With optB86b-vdW, we obtain for NbPd2Te3 (space group P21/m) an E$_f$ of -0.41 eV atom⁻¹.

Calculations on B1 ScN(511) with r²SCAN+rVV10 yield a surface energy of 2.35 J/m2.

Calculations on monoclinic Sc$_2$Ni$_6$Si (space group No. 12) with r2SCAN meta-GGA yield an E$_f$ of -0.52 eV atom⁻¹.

With the study of a defect (r²SCAN+rVV10, against HSE06's band edges), we obtain for Ge$_\text{Se}$ in hexagonal W$_3$MoSe$_8$ (space group No. 187) a defect formation energy at mid-gap under the most favorable growth conditions of 1.67 eV.

Calculations on orthorhombic YMgO (space group No. 64) with r2SCAN meta-GGA yield an E$_f$ of -2.13 eV atom⁻¹.

With r2SCAN meta-GGA, we obtain for O$_\text{i}$ in monoclinic Hf$_3$ZrN$_2$ (space group No. 12) a binding energy of a single interstitial O atom of 5.41 eV, a ΔV$_{rel}$(O_i) of -1.4 Å³ and a net cell magnetic moment change ΔM for one added O atom of 0.00 μB.

Calculations on rhombohedral Th$_2$Ag$_2$Zn$_{15}$(11$\bar{2}$0) (space group No. 166) with r2SCAN meta-GGA yield a surface energy of 1.33 J/m2.

Calculations on orthorhombic HoCrO$_3$(301) with r2SCAN meta-GGA (remark: may be polar) yield a surface energy of 1.95 J/m2.

Calculations on triclinic Ge$_4$Se$_3$S (space group No. 2) with r²SCAN+D4 yield a crystal density of 4.98 g/cc and a decomposition energy ΔE$_d$ (compound minus competing phases) of 21 meV atom⁻¹.

With r²SCAN+rVV10, we obtain for monoclinic La$_6$Ga$_{11}$TaO$_{28}$ (space group No. 5) a volume of 13.0 Å3/atom.

Calculations on Rb6CdO4 (space group P63mc) with r²SCAN+rVV10 yield a crystal density of 4.75 g/cc, a decomposition energy ΔE$_d$ (compound minus competing phases) of -44 meV atom⁻¹ and a crystal binding energy relative to isolated atoms of 2.85 eV atom⁻¹.

Calculations on tetragonal Sr$_3$MnTiO$_7$ (space group No. 107) with r²SCAN+U yield a shear elastic modulus of 95 GPa and a tensile modulus of 235 GPa.